Simulation summary

At the r²SCAN level, Ba2IrO5 (Pnma, No. 62) (T = 300 K) shows an a-axis lattice thermal conductivity of a single 100 nm grain of 1.1 W/mK, a b-axis lattice thermal conductivity of a single 100 nm grain of 2.0 W/mK and a κL along c in a single 100 nm grain of 0.90 W/mK.
According to r²SCAN, YCrS3 (Pnma, No. 62) (T = 300 K) has an a-axis lattice thermal conductivity of a single 100 nm grain of 2.7 W/mK, a b-axis lattice thermal conductivity of a single 100 nm grain of 2.2 W/mK and a κL along c in a single 100 nm grain of 2.0 W/mK.
According to r²SCAN, PdCrTiO6 (P4_2nm, No. 102) (T = 600 K) has an a-axis lattice thermal conductivity of a single 100 nm grain of 3.0 W/mK, a b-axis lattice thermal conductivity of a single 100 nm grain of 3.0 W/mK and a κL along c in a single 100 nm grain of 2.4 W/mK.
According to r2SCAN+rVV10, ordered MoSe0.5S1.5 (P-6m2, No. 187) (T = 300 K) has an a-axis lattice thermal conductivity of a single 100 nm grain of 34 W/mK, a b-axis lattice thermal conductivity of a single 100 nm grain of 34 W/mK and a κL along c in a single 100 nm grain of 0.42 W/mK.
At the r²SCAN level, CrVO4-type InPO4 (T = 600 K) shows an a-axis lattice thermal conductivity of a single 100 nm grain of 4.8 W/mK, a b-axis lattice thermal conductivity of a single 100 nm grain of 2.5 W/mK and a κL along c in a single 100 nm grain of 3.4 W/mK.
At the r²SCAN level, CuWO4 (P-1, No. 2) (T = 600 K) shows an a-axis lattice thermal conductivity of a single 100 nm grain of 2.0 W/mK, a b-axis lattice thermal conductivity of a single 100 nm grain of 1.8 W/mK and a κL along c in a single 100 nm grain of 2.2 W/mK.
According to r2SCAN+rVV10, Ga2Se3 (I4_1md, No. 109) (T = 600 K) has an a-axis lattice thermal conductivity of a single 100 nm grain of 0.96 W/mK, a b-axis lattice thermal conductivity of a single 100 nm grain of 0.96 W/mK and a κL along c in a single 100 nm grain of 0.71 W/mK.
At the r2SCAN+rVV10 level, BaAu2SiSe4 (I222, No. 23) (T = 600 K) shows an a-axis lattice thermal conductivity of a single 100 nm grain of 0.73 W/mK, a b-axis lattice thermal conductivity of a single 100 nm grain of 0.26 W/mK and a κL along c in a single 100 nm grain of 0.49 W/mK.
At the r²SCAN level, InAl2CrS6 (C2/c, No. 15) (T = 600 K) shows an a-axis lattice thermal conductivity of a single 100 nm grain of 1.3 W/mK, a b-axis lattice thermal conductivity of a single 100 nm grain of 1.3 W/mK and a κL along c in a single 100 nm grain of 1.7 W/mK.
According to r²SCAN, BaBPO5 (P3121) (at 600 K) has an a-axis lattice thermal conductivity of a single 100 nm grain of 0.85 W/mK, a b-axis lattice thermal conductivity of a single 100 nm grain of 0.85 W/mK and a κL along c in a single 100 nm grain of 2.8 W/mK.
At the r2SCAN+U level, NiGeTeO6 (P-31c, No. 163) (T = 600 K) shows an a-axis lattice thermal conductivity of a single 100 nm grain of 5.4 W/mK, a b-axis lattice thermal conductivity of a single 100 nm grain of 5.4 W/mK and a κL along c in a single 100 nm grain of 3.7 W/mK.
At the r²SCAN level, La3WO6(BO3) (P6_3, No. 173) (T = 600 K) shows an a-axis lattice thermal conductivity of a single 100 nm grain of 0.94 W/mK, a b-axis lattice thermal conductivity of a single 100 nm grain of 0.94 W/mK and a κL along c in a single 100 nm grain of 1.1 W/mK.